Computed values

crystal; symmetry; case; theory; remark; result; observed
BaS; -; (110) film, about 11 Å thick; HSE06@PBE; -; VBM depth below vacuum 4.38 eV; -
Ti2MoSi6; C222; Nb_Mo defect, 1 in every 4 substituted; DFT-PBE; -; "a-axis lattice constant 4.724 Å; lattice parameter b 8.179 Å; lattice parameter c 6.535 Å; average distance from the impurity site to the 10 nearest atoms 2.688 Å; change in average atomic volume 0.772 %"; -
WMo3N2; Imm2; (100) surface, 6.3 Å film; DFT-PBEsol; -; workfunction 4.06 eV; -
CsGaS2-mC16; -; neutral V_S defect, 32-atom supercell; DFT-r2SCAN; -; "mean outward NN displacement Δr around the defect -0.178 Å; largest displacement magnitude among host-lattice atoms 0.290 Å"; -
MnBiSbTe4; R3m; ultrathin sheet, number of layers: 2; r2SCAN+rVV10; -; conduction band minimum below the vacuum level 3.98 eV; -
In2GaPAs2; P3m1; (11-20) surface, 8.4 Å film; DFT-PBE; -; VBM depth below vacuum 5.06 eV; -
ordered In0.4Ga0.2Al0.4Sb; Imm2; (100) facet, 4.5-Å-thick slab; DFT-PBE; -; conduction band minimum below the vacuum level 3.78 eV; -
orthorhombic GeS; Pnma; sheet, 1 layer; PET-OMat-S (machine-learned potential); doubtful: it includes the strain energy of another functional's geometry; ΔEf -0.24 eV per atom; -
thortveitite-type indium digermanate; -; -; PBEsol+D3; -; computed minimum vertical band gap 1.752 eV; band gap = 4.43 eV
ordered Hf0.5Zr0.5Se1.5Te0.5; Pm; ultrathin sheet, 1-layer; DFT (LDA); doubtful; electronic DOS in a window of about ±0.2 eV centered on the Fermi energy 0.131 states/eV per atom; -
ZrO2; P42/nmc; -; LAK; -; computed minimum vertical band gap 4.821 eV; ZrO2 (tetragonal, P42/nmc): smallest direct gap = 5.87 eV (film, nanostructure, 5 nm layers in Al2O3 nanolaminate, Al2O3 absorption subtracted, optical transmission and reflection)
Hf6C5; C2/m; (110) facet, 14.1-Å-thick slab; DFT-PBE; -; workfunction 2.91 eV; -
ordered TiSi0.5Ge0.5; P-6m2; -; PET-OMat-S (machine-learned potential); -; ΔEf -0.40 eV per atom; -
Sb2SSeI2; Pmc2_1; ultrathin sheet, number of layers: 2; DFT (LDA); -; computed minimum vertical band gap 1.348 eV; -
Y2Sc2InN5; I4/mmm; C_N defect (next to 1 In, 4 Sc and 1 Y), with 10% carbon; DFT-PBEsol; doubtful: the moment doesn't fit the electron count, so bands are partly filled on this k-mesh; computed energy of the lowest unoccupied state relative to the highest occupied state 0.000 eV; -
TiSi3C4; P3m1; (11-20) surface, 4.7 Å film; DFT-PBE; doubtful: it includes the strain energy of another functional's geometry; surface formation energy 2.48 J m-2; -
TiMo3C2N2; P3m1; -; DFT (LDA); -; computed bandgap 0.00 eV; -
AlBN2; -; sheet; WC; -; conduction band minimum below the vacuum level 1.95 eV; -
Si2GeC; P-4m2; -; DFT-PBE; -; "density ρ 3.825 g/cc; ⟨dNN⟩ 2.078 Å; average distance from Ge to its 4 nearest neighbors 2.330 Å; average distance from C to its 4 nearest neighbors 1.995 Å"; -
BaMoS4; I4_1/a; (001) facet, 4.1-Å-thick slab; DFT-PBEsol; -; surface formation energy 0.19 J m-2; -
MnNi2In; Fm-3m; neutral V_Ni defect, 32-atom supercell; DFT-PBE; -; "electronic DOS in a window of about ±0.4 eV centered on the Fermi energy 0.664 states/eV per atom; near-EF spin polarization -27.35 %; net magnetic moment of the simulation cell (spin only) 34.54 μ_B; maximum spin magnetic moment on a single atom 3.654 μ_B"; -
Cd2ZnTe3; P3m1; (11-20) facet, 9.2-Å-thick slab; DFT-PBE; -; conduction band minimum below the vacuum level 3.85 eV; -
ordered Ta0.75Nb0.25S2; P-3m1; ultrathin sheet, number of layers: 2; optB88-vdW; doubtful; electronic DOS in a window of about ±0.2 eV centered on the Fermi energy 0.507 states/eV per atom; -
ordered HfS0.5SeTe0.5; P3m1; -; DFT-r2SCAN; -; electronic DOS in a window of about ±0.4 eV centered on the Fermi energy 0.117 states/eV per atom; -
GeSi3; P-4m2; -; PET-MAD-S 1.6 (machine-learned potential); -; volume per atom 20.8 A^3/atom; -
hexagonal nickel monoselenide; P6_3/mmc; In_Ni defect, 1 in every 16 substituted; DFT (LDA); -; "a-axis lattice constant 3.675 Å; lattice parameter c 5.081 Å; average distance from the impurity site to the 8 nearest atoms 2.645 Å; change in average atomic volume 3.771 %"; -
ordered Mo0.25W0.75; I4/mmm; Nb_Mo defect, +1% equibiaxial strain parallel to (001), Nb doping level 25%; SCAN; -; electronic DOS in a window of about ±0.4 eV centered on the Fermi energy 0.422 states/eV per atom; -
FeCo2Ni; P4/mmm; Cu_Fe defect, with 25% copper; PW91; -; "electronic DOS in a window of about ±0.4 eV centered on the Fermi energy 1.068 states/eV per atom; near-EF spin polarization -51.47 %; net magnetic moment of the simulation cell (spin only) 22.67 μ_B; maximum spin magnetic moment on a single atom 2.602 μ_B"; -
KInTe2; I4/mcm; (101) facet, 8.5-Å-thick slab; DFT-PBE; -; VBM depth below vacuum 4.77 eV; -
tausonite (strontium titanium trioxide); -; -; r2SCAN0; -; computed bandgap 4.45 eV; band gap = 3.2 eV (298 K)
Ti3Ag; Pm-3m; -; SevenNet-l3i5 (machine-learned potential); -; ΔEf 0.05 eV per atom; -
YNiAl; P-62m; -; WC; -; electronic DOS in a window of about ±0.2 eV centered on the Fermi energy 0.775 states/eV per atom; -